r2SCAN+D3(BJ)-ATM run on Ga₂Ru(001) in #70, 10.8 Å slab finished: surface energy = 2.02 J/m2
PBEsol run on orthorhombic perovskite SnCdO₃ finished: V/N = 12.1 Å3/atom
rev-vdW-DF2 run on AlIrV₆ in #200, neutral antisite Ir on the Al sublattice, 32-atom cell, μi = μi(pure element) (remark: doubtful: it includes the strain energy of another functional's geometry) finished: E_form = -1.00 eV
HISS run on ZrGe₃(001) in #63, 5.7 Å slab finished: work function = 4.47 eV
r2SCAN+SOC run on Ir₈ZrY₃ in #8 (remark: doubtful: the average over energy may be far from the value at the Fermi level itself, and can even change the other way) finished: DOS near EF (about ±0.4 eV) = 0.734 states/eV per atom
r²SCAN run on Au₂Pd₁₆Mg₉Ca₉Si₁₈ in #1, middle dopant–dopant configuration finished: DOS near EF (about ±0.4 eV) = 0.389 states/eV per atom
HSE06 run on Pd₂PtGe₄(11-20) in #166, 9.8 Å slab (remark: doubtful: it includes the strain energy of another functional's geometry) finished: surface energy = 0.97 J/m2
r²SCAN run on MnNa₂SiSe₄ in #81, neutral antisite Mn on the Na sublattice (site 3 of 3), supercell size: 32 atoms finished: net magnetic moment of the simulation cell (spin only) = 4.032 Bohr magnetons, max. atomic spin moment ms = 4.440 Bohr magnetons
r²SCAN run on monoclinic NbAlO₄, Sn on the Al site, substituted fraction x = 1/6 finished: net magnetic moment of the simulation cell (spin only) = 1 Bohr magnetons, max. atomic spin moment ms = 0.345 Bohr magnetons
v2-sregTM run on Nb2Ti3C5 in C2/m, (100) surface, 8.9 Å film finished: work function = 3.98 eV
HSE06 run on Rh₄LaGe₂(100) in #136, 11.6 Å slab finished: work function = 4.46 eV
r²SCAN run on 1T-SiTe₂ in #164, Se on the Si site, x_Se = 5.56% (remark: doubtful: the k-mesh, or the interpolation on it, may be too coarse) finished: DOS near EF (about ±0.4 eV) = 0.352 states/eV per atom
r2SCAN+rVV10 run on Ga₂MnO₄(110) in #12, 8.6 Å slab (remark: not the ground state) finished: conduction band minimum below the vacuum level = 3.91 eV
rev-vdW-DF2 run on zinc-blende MgSe in F-43m, Pt substituting for Mg, 1 in 27 finished: net magnetic moment of the simulation cell (spin only) = 1.998 Bohr magnetons, max. atomic spin moment ms = 0.887 Bohr magnetons
r²SCAN run on GaInAsSb in #17, neutral O in an interstitial position, 32-atom cell, μi = μi(pure element) finished: E_form = -1.35 eV
r²SCAN run on PbFCl-type EuOCl, N on the O site, substituted fraction x = 1/8 finished: DOS near EF (about ±0.4 eV) = 0.610 states/eV per atom, spin polarization P close to the Fermi level = 99.99 %, net magnetic moment of the simulation cell (spin only) = 47 Bohr magnetons, max. atomic spin moment ms = 6.135 Bohr magnetons
PBEsol run on ordered HfAs₀.₅P₀.₅ in #194 finished: minimum optical phonon frequency ω_min at the Γ point (imaginary modes negative) = 82.96 1/cm
r²SCAN run on GaIrFeTi(110) in #216, 10.5 Å slab (remark: doubtful) finished: surface energy = 2.16 J/m2
HSE06 run on Na5H4F in C2/m, (110) surface, 9.5 Å film finished: calculated E_gap = 3.72 eV
HSE06 run on wolframite-type TaScO₄, Ag on the Sc site, substituted fraction x = 1/4 finished: calculated maximum gap around the Fermi energy = 2.986 eV, calculated HOMO-LUMO gap = 1.640 eV, net magnetic moment of the simulation cell (spin only) = 2 Bohr magnetons, max. atomic spin moment ms = 0.881 Bohr magnetons
HSE06 run on Ac2CoSnO6 in C2/m, Cu substituting for Co, 1 in 4 (remark: not the ground state) finished: calculated HOMO-LUMO gap = 2.788 eV, net magnetic moment of the simulation cell (spin only) = 10 Bohr magnetons, max. atomic spin moment ms = 2.695 Bohr magnetons
r²SCAN run on AlGa₅Co₆(010) in #65, 18.1 Å slab finished: average nearest-neighbor distance = 2.427 Å, slab thickness d between the centres of the outermost atoms = 16.46 Å, minimum distance between any two atoms = 2.372 Å
HSE06 run on SnNi₂ in #194, Pd on the Ni site (11-fold site), substituted fraction x = 1/24 finished: DOS near EF (about ±0.4 eV) = 0.397 states/eV per atom
r²SCAN run on Ni₃Fe₂Mn₂ in #44 finished: DOS near EF (about ±0.4 eV) = 0.721 states/eV per atom, spin polarization P close to the Fermi level = -55.17 %, max. atomic spin moment ms = 3.611 Bohr magnetons
SevenNet-0 (machine-learned potential) run on SnNiRhHf in #216 finished: V/N = 16.5 Å3/atom
vdW-DF-cx run on Pb4SnS3Se2 in Cm, (010) surface, 6.3 Å film (remark: doubtful: it includes the strain energy of another functional's geometry) finished: surface energy = 0.65 J/m2
HSE06 run on Sn₂AgAuCo(11-20) in #156, 6.5 Å slab finished: calculated E_gap = 0.00 eV
HSE06 run on Ga₅Sc₄Ca(110) in #123, 4.8 Å slab finished: calculated E_gap = 0.00 eV
HSE06 run on CaAg2In in Fm-3m, (110) surface, 4.9 Å film (remark: doubtful: it includes the strain energy of another functional's geometry) finished: surface energy = 0.61 J/m2
r²SCAN run on LuH₂Br, neutral vacancy on the H sublattice (10-fold site) in a sheet, supercell size: 32 atoms (remark: doubtful: the moment doesn't fit the electron count, so bands are partly filled on this k-mesh) finished: net magnetic moment of the simulation cell (spin only) = 0.778 Bohr magnetons, max. atomic spin moment ms = 0.036 Bohr magnetons
BEEF-vdW run on IrTa₄C₂ in #63, neutral antisite Ta on the Ir sublattice, 42-atom cell, μi = μi(pure element) (remark: doubtful: it includes the strain energy of another functional's geometry) finished: E_form = 2.27 eV
optPBE-vdW run on PbGaIO₆(11-20) in #149, 5.2 Å slab finished: E_vac − E_VBM = 6.62 eV